DFT results

Zn2MnTa2O8 (0 1 0) surface (C2/c), outermost layer 4 O, subsurface 2 O, from the bulk band edges
functional: r²SCAN+U
ionization potential: 5.99 eV